| compound | symmetry | method | remark | result |
|---|---|---|---|---|
| Sr2Pt4AuSn3 | P-4m2 | r2SCAN | - | Vzz at the Au nucleus 4.79 ×10²¹ V/m²; electric field gradient asymmetry η at the gold nucleus 0.00 |
| ruthenium aluminide (110) deposited on rhombohedral germanium telluride (112̄0) | - | r2SCAN+rVV10 with HSE06 band edges | this method failed a lab check: a barrier's change between two metals on one substrate | p-type Schottky barrier 0.10 eV |